Formula, Symmetry, Case, Theory, Remark, Result
homogeneous gas reaction in which InCl₃ and SiH₂Cl₂ swap ligands to yield InHCl₂ and SiHCl₃, -, -, CCSD(T)//ωB97X-D3(BJ), not checked against measurements, heat of reaction ΔH at 298 K -0.7 kJ/mol
reaction ScCl(a) → Sc(a) + Cl(a) on Al₃Sc(111) with a mixed Al/Sc termination, -, -, RPBE//rev-vdW-DF2, the saddle has no imaginary mode on a rigid slab; the top lies below the separated reactants or products, activation barrier relative to the adsorbed reactant 1.06 eV
"H-capped silicon (100)-(2×1) surface, one H on each atom of the dimers", -, "reaction pyridine → C5H5N* (in which the surface's Si-Si bond parts), cell footprint 1.18 nm², gas pressure set to 10 Pa", transition-state theory on rev-vdW-DF2//r²SCAN+rVV10, "this method missed its lab check on sticking probabilities; the product can fall back, so it assumes a further step that takes 1 s", "log10 of the site-normalized net reaction rate in s⁻¹ at 150 °C, with competing channels neglected -13.1; log10 of the site-normalized net reaction rate in s⁻¹ at 250 °C, with competing channels neglected -13.1; log10 of the site-normalized net reaction rate in s⁻¹ at 350 °C, with competing channels neglected -13.1; log10 of the site-normalized net reaction rate in s⁻¹ at 450 °C, with competing channels neglected -13.1"
clean Ru(0001), -, "reaction Hf(NMe2)4 → C8H23HfN4* + H* (by C-H scission; Hf(NMe2)4 = tetrakis(dimethylamido)hafnium) at a full inhibitor layer of C6H6 (bound by C6H6 → C6H6*; 2.5 per nm²), less one molecule per cell,, slab cell with a surface area of 1.57 nm²", optB88-vdW//r²SCAN+rVV10, "not checked against measurements; an unconfirmed saddle; the inhibitors move aside, over an unknown barrier", "ΔE‡ relative to the separated reactants -0.26 eV; reaction barrier from the adsorbed state 0.70 eV; inhibitor-induced shift in transition-state energy (inhibited minus uninhibited surface, each at its best site) 2.46 eV"
a-HfO₂ with a surface OH coverage of 6.7 per nm², -, "reaction [C2H3O2]* + Hf(MeCp)2Me2 → Me* + [C2H3O2]Hf(MeCp)2Me* (Hf(MeCp)2Me2 = dimethylbis(methylcyclopentadienyl)hafnium) at a full inhibitor layer of acetic acid (bound by AcOH + OH* → C2H3O2* + H2O; 6.7 per nm²), cell footprint 1.19 nm², gas pressure set to 10 Pa", transition-state theory on optB88-vdW//r²SCAN+rVV10, "not checked against measurements; from a constrained structure, not a true saddle; one patch of a glass that a learned potential made; with estimated vibrations", "E_a(from adsorbed state, 250 °C) in the Arrhenius rate law 2.08 eV; log10 of the first-order rate constant for reaction of the adsorbed species, in s⁻¹, at 250 °C -8.7; log10 of the forward turnover frequency in s⁻¹ at 250 °C, neglecting the reverse reaction -13.6"
CH₃NCH on Al-terminated RuAl(100), -, -, RPBE//rev-vdW-DF2, the same calculation in rev-vdW-DF2 missed its lab check, "ΔE_form with CH₄, NH₃ and H₂ gases as the energy reference 2.56 eV"
bare α-Al2O3(0001), -, "surface O atom (bonded to 5 Al; 2.1 Å below the adsorbate-free surface's top heavy atom) beside the adsorbed product of the step Hf(NEtMe)4 → Hf(NEtMe)3* + NEtMe*, coverage 0.73 per nm²", r²SCAN on r²SCAN+rVV10 geometries, the product may have lower forms, "ground-state q_Bader(O) -1.70 e; Bader charge on core-ionised O, counting the hole's positive charge -0.99 e"
the gas-phase reaction SiEt(NMe2)3 → Si(NMe2)3 + Et, -, -, ωB97M-V//PBE0-D3(BJ), -, bond dissociation enthalpy (BDE) at 298 K 378.3 kJ/mol; Gibbs free energy of reaction at 298 K and 1 bar 315 kJ/mol; Gibbs free energy of reaction at 500 K and 1 bar 273 kJ/mol; Gibbs free energy of reaction at 700 K and 1 bar 231 kJ/mol
non-crystalline InGaZnO₄, -, "O atom (neighbours Zn at 1.88 Å (which has 3 O), Zn at 1.98 Å (4 O), Zn at 2.05 Å (4 O), Zn at 2.12 Å (4 O); 2.34 Å from the defect) at an O vacancy (charge +2; the missing O was bonded to 2 In and 2 Zn; nearest metals Zn at 2.2 Å, In at 2.3 Å, In at 2.4 Å, Zn at 2.5 Å and Zn at 3.4 Å)", r²SCAN ΔSCF, "not checked against measurements; a learned potential made the glass; without the cell's charged background, about 0.2 eV higher per unit of positive charge", XPS chemical shift ΔE_b of the O 1s level relative to its mean in the defect-free film 0.34 eV
dissociation of adsorbed SiHCl into adsorbed SiCl and H on Mo(110), -, -, rev-vdW-DF2, -, "transition-state Si–H bond length for the bond being broken 2.08 Å; transition-state imaginary-mode wavenumber with immobile slab atoms, sign dropped 430 cm⁻¹; Bader charge on the adsorbate in the transition state (net) -0.51 e; ZPE difference between transition state and initial state -0.05 eV"
MoOCl₄ adsorbed on Si-CH₃-terminated a-SiO₂ (4.1 Si-CH₃ nm⁻²), -, "adsorbed without dissociation, 0.69/nm²", r²SCAN+rVV10, "one small patch, and a learned potential made the glass", closest nonbonded contact between adsorbate Mo and surface H 3.25 Å; maximum adsorption-induced Mo–Cl bond length change 0.017 Å; maximum adsorption-induced Mo–O bond length change 0.002 Å
beta-silicon nitride, -, "platinum at the silicon position, total magnetic moment 1 μB for q = -3 and 0 μB for q = -4", HSE06 + one-dimensional multiphonon theory, "an unsure charge correction; the repulsion is overstated; depends on where the coupling is taken; such values missed their lab check badly, and real capture can be far faster", "electron trapping cross-section at 300 K, direct multiphonon mechanism, trap charge -3 before capture 6.9e-23 cm²; electron trapping cross-section at 450 K, direct multiphonon mechanism, trap charge -3 before capture 7.3e-22 cm²; electron capture coefficient C_n at 300 K by direct multiphonon capture, initial charge state -3 9.5e-16 cm³/s; E_σ for electron capture near 300 K, initial charge state q = -3 0.16 eV"
gas-phase dissociative ionization e⁻ + Ta(allyl)Cl4 → TaCl4⁺ + allyl + 2 e⁻, -, -, B2GP-PLYP-D3(BJ)//ωB97X-D3(BJ), not checked against measurements, 0 K thermochemical limit for the reaction 9.10 eV
Si(001)-2×1 with H background coverage around the reaction site and one P atom just beneath that site, -, "reaction SiHCl3(g) → SiHCl2* + Cl* (dissociative adsorption) at the two atoms of one dimer (bare Si and bare Si), lateral cell area of 2.36 nm²", transition-state theory on rev-vdW-DF2//r²SCAN+rVV10, r2SCAN+rVV10 missed its lab check on barriers, "log10 of the surface reaction rate constant in s⁻¹, starting from the adsorbed state, at 800 °C 10.1; log10 of the surface reaction rate constant in s⁻¹, starting from the adsorbed state, at 1000 °C 10.3"
bare (100) face of TiN, -, "tricarbonyl(2,3-dimethylbutadiene)ruthenium adsorbed on a full inhibitor layer of trimethoxy(propyl)silane (bound by Si(nPr)(OMe)3 → SiC5H13O2* + CH3O*; 1.7 per nm²), less one molecule per cell,, slab cell with a surface area of 1.78 nm²", transition-state theory on r²SCAN+rVV10, not checked against measurements; with estimated vibrations, Arrhenius desorption activation energy of the intact molecule at 250 °C 1.72 eV; log10 of the prefactor of molecular desorption in s⁻¹ at 250 °C 20.4; log10 of the first-order rate constant for molecular desorption in s⁻¹ at 150 °C -0.1; log10 of the first-order rate constant for molecular desorption in s⁻¹ at 250 °C 3.8; log10 of the first-order rate constant for molecular desorption in s⁻¹ at 350 °C 6.5
SiBrCH₃ on Si-terminated HfSi(210) (b < c < a setting), -, -, optB88-vdW//rev-vdW-DF2, "the same calculation in rev-vdW-DF2 missed its lab check; some starts fell apart, so it may be short-lived", "formation energy referenced to gas-phase CH₄, SiH₄, HBr and H₂ -1.73 eV"
one Cr atom on suspended graphene with a hexa-vacancy comprising one hexagonal ring, -, "adsorption configuration, supercell of 66 atoms excluding the adatom", r²SCAN+rVV10, -, electron work function at the surface on the atom's side 4.89 eV
wurtzite AlN with 33.3% Zn and 16.7% Ta on the cation sublattice, -, "stress-free, Al₂₄Zn₁₆Ta₈N₄₈ SQS supercell, one configuration", r²SCAN+rVV10, -, "effective CN of N 3.8; d_mean(N), bond length 1.939 Å"
C₁₀H₁₇N₂O₈⁺ in water, -, "singlet, protonated at amine N ×2 and carboxyl O ×3; ligand, in any protonation state: ethylenediaminetetraacetate", B3LYP-D4/C-PCM with no outer waters, -, maximum harmonic frequency ω_max 3687 cm⁻¹
short-circuited thin-film capacitor of (001)-oriented P4mm PbTiO₃ contacted by the RuO₂ planes of two SrRuO₃(001) electrodes, -, "17 cation planes thick, ending in PbO, cubic perovskite SrRuO3 strained to fit the film, abrupt single-domain model, with Ba in place of all the outermost cations at its top interface, polarized away from the top interface, at the interface that the polarization points toward", r²SCAN+rVV10, not checked against measurements, areal density of contacts between lead in the film and strontium in the electrode 6.6 per nm²; d_min(Pb_film–Sr_electrode) 3.89 Å; mean contact distance between the film's lead and the electrode's strontium atoms 3.89 Å
polar dissociation of an isolated IrH(PF₃)₃ molecule to Ir(PF₃)₃⁺ and H⁻ by electron impact, -, -, ωB97M-V//ωB97X-D3(BJ), not checked against measurements, 0 K thermochemical limit for the reaction 10.19 eV
4H-SiC, P63mc, "Cl on C's site next to a vacancy of Si, 4H polytype, charge +1, spin 1, on the hexagonal site of Si and the quasi-cubic site of C, about Cs symmetry, nucleus: Cl with 3 Si at 2.26 to 2.29 Å, part of the defect, 3.05 Å from the atom with the most spin", DFT-HSE06, the isotropic part lacks core polarization; in a test radical the isotropic part was over 25% off the all-electron value, ³⁵Cl principal hyperfine coupling constant of smallest magnitude -9.38 MHz; ³⁵Cl A-tensor eigenvalue with the middle absolute value -9.53 MHz; chlorine-35 hyperfine interaction principal value of greatest magnitude -9.89 MHz
gas-phase dissociative ionization e⁻ + SnCl3(OiPr) → SnCl3 + OiPr⁺ (rearranged) + 2 e⁻, -, -, PBE0-D3(BJ)//ωB97X-D3(BJ), not checked against measurements, 0 K thermochemical limit for the reaction 8.61 eV
bare Co(0001), -, "reaction EtOH → OEt* + H* (by O-H scission; EtOH = ethanol), 0.84 nm² cell", RPBE//r²SCAN+rVV10, r2SCAN+rVV10 missed its lab check on barriers, reaction barrier from the adsorbed state 0.98 eV; ΔE‡ relative to the separated reactants 1.06 eV